compound & space group & functional & enthalpy of formation [eV atom⁻¹] \\
\hline
Ag2GeSiTe4 & Fmm2 & r²SCAN+rVV10 & -0.01 \\
Fr3NaCd2F9 & P-3m1, trigonal & r2SCAN & -2.58 \\
AgMnSe2 & P-3m1, trigonal & r2SCAN & -0.51 \\
Cr4Al8Si3 & P-1, triclinic & r2SCAN & -0.09 \\